Simulation summary

Compound & Symmetry & System & Functional & Result \\
\hline
FeBe4Al & F-43m & - & r²SCAN & cell volume per atom 9.1 Å3/atom \\
lanthanum cobalt silicide (LaCoSi₃) & I4mm & - & r²SCAN & crystallographic density Dx 5.60 g cm⁻³; decomposition energy ΔEd (compound minus competing phases) -8 meV/atom; atomization energy per atom 5.15 eV per atom; DOS(EF) 0.37 per eV per atom \\
Al2O3: the α-Al2O3(0001) surface with 2 Al and 2 F added, and 1 O removed, structure dbef3d & - & - & PBEsol & ΔE vs. initial structure -0.49 eV \\
MgTaAsS & P6₃mc & spin-restricted & r²SCAN & cell volume per atom 17.4 Å3/atom \\